Calculated properties

formula  symmetry  measured  functional  result
Pr5C2Br8  P-1  -  r2SCAN+rVV10 shifted to the HSE06 gap  refractive index extrapolated to infinite wavelength 2.73; high-frequency dielectric constant 7.48; RI at 589 nm 2.36; long-wavelength birefringence 0.593; 589 nm birefringence 2.103; E_onset (direct absorption, α = 1/μm) 0.89 eV
NaCuCd2F8  Cmmm  -  r2SCAN shifted to the HSE06 gap  refractive index extrapolated to infinite wavelength 1.62; high-frequency dielectric constant 2.64; RI at 589 nm 1.68; long-wavelength birefringence 0.022; 589 nm birefringence 0.035; νd 12
BaZn3Sn4O12  Im-3  -  r2SCAN shifted to the HSE06 gap  refractive index extrapolated to infinite wavelength 2.01; high-frequency dielectric constant 4.03; RI at 589 nm 2.06; νd 27; E_onset (direct absorption, α = 1/μm) 3.63 eV; computed absorption edge offset above Eg 0.67 eV
Ag3(PO4)2  P21/c  -  r2SCAN shifted to the HSE06 gap  refractive index extrapolated to infinite wavelength 2.87; high-frequency dielectric constant 8.22; RI at 589 nm 3.25; long-wavelength birefringence 0.768; 589 nm birefringence 0.188; E_onset (direct absorption, α = 1/μm) 1.58 eV
Co2(CO3)Cl2  P2_1/m  -  r2SCAN+U+rVV10 shifted to the HSE06 gap  refractive index extrapolated to infinite wavelength 1.84; high-frequency dielectric constant 3.40; RI at 589 nm 1.88; long-wavelength birefringence 0.049; 589 nm birefringence 0.054; νd 28
CsTlCuF6  Imma  -  r2SCAN shifted to the HSE06 gap  refractive index extrapolated to infinite wavelength 1.56; high-frequency dielectric constant 2.45; RI at 589 nm 1.59; long-wavelength birefringence 0.058; 589 nm birefringence 0.057; νd 24
Sr2SnS4  P2_1/c  -  r2SCAN+rVV10 shifted to the HSE06 gap  refractive index extrapolated to infinite wavelength 2.27; high-frequency dielectric constant 5.13; RI at 589 nm 2.38; long-wavelength birefringence 0.049; 589 nm birefringence 0.056; νd 14
Cs3VOF5  I4mm  -  r2SCAN+U shifted to the HSE06 gap  refractive index extrapolated to infinite wavelength 1.57; high-frequency dielectric constant 2.45; RI at 589 nm 1.58; long-wavelength birefringence 0.111; 589 nm birefringence 0.121; νd 59
Li2HoBiS4  P2/m  -  r2SCAN shifted to the HSE06 gap  refractive index extrapolated to infinite wavelength 2.67; high-frequency dielectric constant 7.11; RI at 589 nm 2.88; long-wavelength birefringence 0.134; 589 nm birefringence 0.172; νd 10
Na3NiO3  P-1  -  r2SCAN+U shifted to the HSE06 gap  refractive index extrapolated to infinite wavelength 1.79; high-frequency dielectric constant 3.20; RI at 589 nm 1.88; long-wavelength birefringence 0.241; 589 nm birefringence 0.310; νd 11
SrLaMgTaO6  Pc  -  r2SCAN shifted to the HSE06 gap  refractive index extrapolated to infinite wavelength 2.00; high-frequency dielectric constant 3.99; RI at 589 nm 2.03; long-wavelength birefringence 0.019; 589 nm birefringence 0.020; νd 40
BaGa2I4  C2/m  -  r2SCAN+rVV10 shifted to the HSE06 gap  refractive index extrapolated to infinite wavelength 2.21; high-frequency dielectric constant 4.90; RI at 589 nm 2.35; long-wavelength birefringence 0.071; 589 nm birefringence 0.082; νd 11
C8H6S2  P21/c  -  r2SCAN+rVV10 shifted to the HSE06 gap  refractive index extrapolated to infinite wavelength 1.96; high-frequency dielectric constant 3.84; RI at 589 nm 2.07; long-wavelength birefringence 0.521; 589 nm birefringence 0.696; νd 9.6
NaCoNbSe3  P2_1/m  -  r2SCAN shifted to the HSE06 gap  refractive index extrapolated to infinite wavelength 3.40; high-frequency dielectric constant 11.5; RI at 589 nm 3.39; long-wavelength birefringence 0.960; 589 nm birefringence 1.520; E_onset (direct absorption, α = 1/μm) 1.12 eV
Te3Cl2  P2_1/c  electronic permittivity 6  r2SCAN+rVV10 shifted to the HSE06 gap  refractive index extrapolated to infinite wavelength 3.11; high-frequency dielectric constant 9.67; RI at 589 nm 4.81; long-wavelength birefringence 0.829; 589 nm birefringence 2.875; E_onset (direct absorption, α = 1/μm) 1.99 eV
low-BaSi2O5  -  refractive index 1.617 (sanbornite (β, orthorhombic), at 589 nm, single value for biaxial crystal)  r2SCAN shifted to the HSE06 gap  refractive index extrapolated to infinite wavelength 1.61; high-frequency dielectric constant 2.58; RI at 589 nm 1.62; long-wavelength birefringence 0.023; 589 nm birefringence 0.023; νd 71
C16H16NO2Ru  P-1  -  r2SCAN+rVV10 shifted to the HSE06 gap  refractive index extrapolated to infinite wavelength 1.87; high-frequency dielectric constant 3.50; RI at 589 nm 1.93; long-wavelength birefringence 0.135; 589 nm birefringence 0.172; νd 19
C20H23N3O7  P1  -  r2SCAN+rVV10 shifted to the HSE06 gap  refractive index extrapolated to infinite wavelength 1.76; high-frequency dielectric constant 3.10; RI at 589 nm 1.82; long-wavelength birefringence 0.301; 589 nm birefringence 0.316; νd 14
Ca2ZrSnO6  R3  -  r2SCAN shifted to the HSE06 gap  refractive index extrapolated to infinite wavelength 1.92; high-frequency dielectric constant 3.68; RI at 589 nm 1.95; long-wavelength birefringence 0.028; 589 nm birefringence 0.030; νd 42
Ga2SnCl8  C2/m  -  r2SCAN+rVV10 shifted to the HSE06 gap  refractive index extrapolated to infinite wavelength 1.86; high-frequency dielectric constant 3.46; RI at 589 nm 1.91; long-wavelength birefringence 0.094; 589 nm birefringence 0.103; νd 23
C16H17NO4SZn  P2_1  -  r2SCAN+rVV10 shifted to the HSE06 gap  refractive index extrapolated to infinite wavelength 1.80; high-frequency dielectric constant 3.24; RI at 589 nm 1.88; long-wavelength birefringence 0.292; 589 nm birefringence 0.359; νd 10
CuIn2S4  Imma  -  r2SCAN shifted to the HSE06 gap  refractive index extrapolated to infinite wavelength 2.97; high-frequency dielectric constant 8.80; RI at 589 nm 2.73; long-wavelength birefringence 0.482; 589 nm birefringence 1.258; E_onset (direct absorption, α = 1/μm) 1.54 eV
C12H23NO4  Cc  -  r2SCAN+rVV10 shifted to the HSE06 gap  refractive index extrapolated to infinite wavelength 1.57; high-frequency dielectric constant 2.45; RI at 589 nm 1.58; long-wavelength birefringence 0.072; 589 nm birefringence 0.076; νd 70
Bi3O2S3  I4/mmm  -  r2SCAN+rVV10 shifted to the HSE06 gap  refractive index extrapolated to infinite wavelength 3.35; high-frequency dielectric constant 11.2; RI at 589 nm 4.11; long-wavelength birefringence 0.614; 589 nm birefringence 1.113; E_onset (direct absorption, α = 1/μm) 1.39 eV